* ordered Mg0.5Zn0.5S0.875Se0.125 [#6], neutral vacancy on the S sublattice (site 7 of 7), 32-atom cell, from the pure elements: LDA (remark: doubtful: it includes the strain energy of another functional's geometry) ΔEf 4.40 eV
* SrAgIn2 [Cmcm], neutral Ag vacancy, 32-atom cell, from the pure elements: PBEsol ΔEf 1.02 eV
* B6P5As [Cm], neutral P vacancy (site 1 of 5), 24-atom cell, from the pure elements: HSE06 (remark: doubtful: it includes the strain energy of another functional's geometry) ΔEf 4.85 eV
* Ga4 In3 Sb7 [#1], neutral vacancy on the Ga sublattice (site 1 of 4), 28-atom cell, from the pure elements: rev-vdW-DF2 (remark: doubtful: it includes the strain energy of another functional's geometry) ΔEf 1.64 eV
* Ga4Se3S [P-6m2], neutral Se vacancy (site 1 of 3), 48-atom cell, from the pure elements: SevenNet-0+D3(BJ) (machine-learned potential) ΔEf 2.25 eV
* Sb6 Y5 Zr1 [#12], neutral vacancy on the Y sublattice (site 1 of 3), 36-atom cell, from the pure elements: HSE06 (remark: doubtful: it includes the strain energy of another functional's geometry) ΔEf 3.97 eV
* Cl6 Ge1 Tl1 V1 [#149], neutral H interstitial, 27-atom cell, from the pure elements: WC (remark: doubtful: it includes the strain energy of another functional's geometry) ΔEf 0.92 eV
* Al7 As4 Sb3 [#8], neutral Sb on the As site (site 1 of 4), 28-atom cell, from the pure elements: rSCAN (remark: doubtful: it includes the strain energy of another functional's geometry) ΔEf 0.75 eV
* Ta2W2S3Se5 [P3m1], neutral W vacancy (site 2 of 2), 48-atom cell, from the pure elements: PET-OMat-S (machine-learned potential) (remark: doubtful: it includes the strain energy of another functional's geometry) ΔEf 4.80 eV
* Ga3 Ir2 Ti3 [#189], neutral Ti on the Ir site, 24-atom cell, from the pure elements: SevenNet-l3i5 (machine-learned potential) ΔEf 1.07 eV
* Ga1 Mg6 Zn1 [#12], neutral Ga on the Zn site, 32-atom cell, from the pure elements: PET-OMat-S (machine-learned potential) ΔEf -0.12 eV
* ordered Sn0.125Ge0.75Si0.125 [#38], neutral Ge on the Sn site, 32-atom cell, from the pure elements: HSE06 (remark: doubtful: it includes the strain energy of another functional's geometry) ΔEf -0.36 eV
* P2 S6 Ti1 [#146], neutral vacancy on the Ti sublattice, 36-atom cell, from the pure elements: PBEsol (remark: doubtful: it includes the strain energy of another functional's geometry) ΔEf 8.17 eV
* VW4CN4 [P3m1], neutral W-on-V antisite, 40-atom cell, from the pure elements: SG4 (remark: doubtful: it includes the strain energy of another functional's geometry) ΔEf 2.10 eV
* Pt7 Ru5 [#8], neutral vacancy on the Pt sublattice (site 4 of 7), 36-atom cell, Pt-rich: HSE06 (remark: doubtful: it includes the strain energy of another functional's geometry) ΔEf 2.01 eV
* Hf2 Nb2 S10 Zr1 [#156], neutral vacancy on the S sublattice (site 6 of 10), 45-atom cell, from the pure elements: PET-OMat-S (machine-learned potential) (remark: doubtful: it includes the strain energy of another functional's geometry) ΔEf 2.83 eV